crystal; space group; system; theory; result
AuV₂; No. 12; uniaxial [001] strain of -2.4%, laterally clamped; DFT (PBEsol); "density of states within about 0.2 eV of the Fermi energy 0.979 states/eV per atom; strain energy 6.456 meV atom⁻¹; uniaxial stress (tension positive) -6.192 GPa"
CaMn2P2; P-3m1; -; MVS; "density of states within about 0.2 eV of the Fermi energy 0.580 states/eV per atom; spin polarisation in the vicinity of the Fermi level -18.06 %; largest on-site spin moment 2.642 Bohr magnetons"
Hf₃S₄Te₂; No. 12; -; DFT-LDA; density of states within about 0.2 eV of the Fermi energy 0.165 states/eV per atom
In₂YbSb₂; No. 164; in the unit cell of YbCd₂Sb₂; PBEsol+SOC; density of states within about 0.2 eV of the Fermi energy 0.464 states/eV per atom